First-principles data

α-cristobalite SiO2(101) surface with 4.9 Cl atoms per nm², reaction HfCl4 → HfCl3* + Cl* (opening one of the surface's Si-O bonds), in-plane cell area 1.63 nm² by r2SCAN+rVV10 → partial charge of the reacting Si atom at the transition state from Bader analysis 3.26 e, partial charge of the reacting O atom at the transition state from Bader analysis -1.55 e, partial charge of the reacting Hf atom at the transition state from Bader analysis 2.46 e, partial charge of the reacting Cl atom at the transition state from Bader analysis -0.74 e
F/NH-terminated β-Si3N4(0001) (6.0 F/nm², 6.0 NH/nm²), ligand transfer F* + HCl → Cl* + HF, which hands Cl to a top Si atom (originally bonded to 3 N and 1 F), 1.50 nm² slab cell by r2SCAN+rVV10 → TS Bader partial charge on the reacting Si atom 3.13 e, TS Bader partial charge on the reacting F atom -0.79 e, TS Bader partial charge on the reacting H atom 0.65 e, TS Bader partial charge on the reacting Cl atom -0.66 e